First-principles data

the gas-phase dissociation Zr(SiH3)(NMe2)3⁻ → Zr(NMe2)3⁻ + SiH3 by ωB97M-V//ωB97X-D3(BJ) (remark: not checked against measurements) → dissociation energy (T = 0 K) 3.03 eV
gas-phase dissociation NbO(OH)(OiPr)2⁺ → NbO(OH)(OiPr) + OiPr⁺ (rearranged) by ωB97M-V//ωB97X-D3(BJ) (remark: not checked against measurements) → dissociation energy (T = 0 K) 0.92 eV
gas-phase dissociation Mg(EtCp)(OH)⁺ → Mg(EtCp) + OH⁺ by ωB97M-V//ωB97X-D3(BJ) (remark: not checked against measurements) → dissociation energy (T = 0 K) 9.60 eV
gas-phase dissociation GaH2(hmds)⁻ → GaH2 + hmds⁻, hmds: bis(trimethylsilyl)amido by ωB97M-V//ωB97X-D3(BJ) (remark: not checked against measurements) → dissociation energy (T = 0 K) 1.92 eV
gas-phase dissociation Ni(OH)(dmap)⁺ → Ni(OH)⁺ + dmap, dmap: 1-dimethylamino-2-propoxo by ωB97M-V//ωB97X-D3(BJ) (remark: not checked against measurements) → dissociation energy (T = 0 K) 4.67 eV
gas-phase dissociation SeH(OSiMe3)⁺ → Se(OSiMe3)⁺ + H by ωB97M-V//ωB97X-D3(BJ) (remark: not checked against measurements) → dissociation energy (T = 0 K) 2.75 eV
gas-phase dissociation ScCl3(NCMe)⁻ (rearranged) → ScCl2(NCMe)⁻ (rearranged) + Cl, NCMe: acetonitrile by ωB97M-V//ωB97X-D3(BJ) (remark: not checked against measurements) → dissociation energy (T = 0 K) 2.98 eV
gas-phase dissociation Pd(OH)(Me-amd)⁺ → Pd(OH) + Me-amd⁺ (rearranged), Me-amd: N,N'-dimethylacetamidinato by ωB97M-V//ωB97X-D3(BJ) (remark: not checked against measurements) → dissociation energy (T = 0 K) 3.17 eV
gas-phase dissociation Co(CO)2(NO)(SMe2)⁺ → Co(CO)2(NO)⁺ + Me2S by ωB97M-V//ωB97X-D3(BJ) (remark: not checked against measurements; far from the other functionals; spin-contaminated) → dissociation energy (T = 0 K) 1.60 eV
gas-phase dissociation GeF(hmds)⁺ → Ge(hmds)⁺ + F, hmds: bis(trimethylsilyl)amido by ωB97M-V//ωB97X-D3(BJ) (remark: not checked against measurements) → dissociation energy (T = 0 K) 2.80 eV
the gas-phase dissociation As(NEt2)2(OH)⁻ → As(NEt2)(OH)⁻ + NEt2 by ωB97M-V//ωB97X-D3(BJ) (remark: not checked against measurements; the ion is at best metastable) → dissociation energy (T = 0 K) 1.01 eV
gas-phase dissociation Ti(NCO)(NMe2)3⁺ → Ti(NMe2)3 + NCO⁺ by ωB97M-V//ωB97X-D3(BJ) (remark: not checked against measurements) → dissociation energy (T = 0 K) 9.10 eV
gas-phase dissociation SbCl3(OMe2)⁻ (in loosely held pieces) → SbCl2(OMe2) + Cl⁻ by ωB97M-V//ωB97X-D3(BJ) (remark: not checked against measurements) → dissociation energy (T = 0 K) 1.53 eV
gas-phase dissociation BCpMe2⁺ → BCpMe⁺ + CH3 by ωB97M-V//ωB97X-D3(BJ) (remark: not checked against measurements) → dissociation energy (T = 0 K) 0.50 eV